Computed values

compound  space group  method  bulk modulus B [GPa]
cubic TaNb$_{6}$Pt  #200  DFT-r2SCAN  199
orthorhombic CaCoRu$_{2}$B$_{2}$  #65  DFT-r2SCAN  177